Compound, Symmetry, Case, Functional, Strain-induced change in total energy [meV per atom], Uniaxial stress (tension positive) [GPa]
GeSi, P3m1, +2% uniaxial deformation along [0001], DFT (r2SCAN), 4.657, 3.378